Ca6Pt5Ag(010) surface (Cmmm), 7.3 Å thin film
functional: r2SCAN
mean nearest-neighbor separation: 2.946 Å
slab thickness between the outermost nuclei: 5.167 Å
shortest interatomic contact: 2.871 Å

RuGeSi(100) surface (P4/nmm), 10.2 Å thin film
functional: r2SCAN
mean nearest-neighbor separation: 2.394 Å
slab thickness between the outermost nuclei: 8.847 Å
shortest interatomic contact: 2.311 Å

Fe3PtNi2(100) surface (Pmma), 3.6 Å thin film
functional: PBEsol
mean nearest-neighbor separation: 2.402 Å
slab thickness between the outermost nuclei: 1.995 Å
shortest interatomic contact: 2.335 Å

Ca3Zn(010) surface (Pnma), 14.9 Å thin film
functional: r2SCAN
mean nearest-neighbor separation: 3.066 Å
slab thickness between the outermost nuclei: 13.63 Å
shortest interatomic contact: 3.030 Å

V2Au3(110) surface (P4/nmm), 7.0 Å thin film
functional: PBEsol
remark: not the ground state; doubtful
mean nearest-neighbor separation: 2.634 Å
slab thickness between the outermost nuclei: 4.867 Å
shortest interatomic contact: 2.422 Å

TiNb2Ga4(101) surface (I4/mmm), 12.6 Å thin film
functional: r2SCAN
mean nearest-neighbor separation: 2.653 Å
slab thickness between the outermost nuclei: 10.88 Å
shortest interatomic contact: 2.595 Å

Mn2Rh3Ge (Cmmm), (010) surface, 6.4 Å film
functional: PBEsol
mean nearest-neighbor separation: 2.525 Å
slab thickness between the outermost nuclei: 4.348 Å
shortest interatomic contact: 2.438 Å

BaY2NiO5(100) surface (Immm), 7.5 Å thin film
functional: HSE06
remark: not the ground state
mean nearest-neighbor separation: 2.178 Å
slab thickness between the outermost nuclei: 6.215 Å
shortest interatomic contact: 1.940 Å

ZrCd(110) surface (P4/nmm), 6.5 Å thin film
functional: r2SCAN
mean nearest-neighbor separation: 3.060 Å
slab thickness between the outermost nuclei: 4.333 Å
shortest interatomic contact: 3.046 Å

LaPdAuGe2 (P4/nmm), (100) surface, 4.4 Å film
functional: r2SCAN
mean nearest-neighbor separation: 2.665 Å
slab thickness between the outermost nuclei: 2.383 Å
shortest interatomic contact: 2.503 Å

SrLaCo (Cmcm), (100) surface, 7.8 Å film
functional: PBEsol
mean nearest-neighbor separation: 2.747 Å
slab thickness between the outermost nuclei: 7.390 Å
shortest interatomic contact: 2.129 Å

Cu2SnS2Se(110) surface (Cmc21), 17.3 Å thin film
functional: r2SCAN
mean nearest-neighbor separation: 2.317 Å
slab thickness between the outermost nuclei: 15.68 Å
shortest interatomic contact: 2.188 Å

Ti4MoCo3(110) surface (P4/mmm), 10.7 Å thin film
functional: r2SCAN
mean nearest-neighbor separation: 2.490 Å
slab thickness between the outermost nuclei: 8.930 Å
shortest interatomic contact: 2.345 Å

VNi5, (110) film, about 9 Å thick ({311} on the underlying cubic axes), with Cu for the outermost Ni
functional: PBEsol
mean nearest-neighbor separation: 2.382 Å
height difference Δz between the highest and lowest atoms: 8.413 Å
nearest-neighbor distance between a substituted site and the rest of the film: 2.422 Å

indium bismuthide(100) surface (P4/nmm), 7.3 Å thin film
functional: PBEsol
mean nearest-neighbor separation: 3.198 Å
slab thickness between the outermost nuclei: 4.795 Å
shortest interatomic contact: 3.138 Å

Ti2Ni3Cu3(10-10) surface (R32), 9.8 Å thin film
functional: r2SCAN
mean nearest-neighbor separation: 2.388 Å
slab thickness between the outermost nuclei: 8.388 Å
shortest interatomic contact: 2.331 Å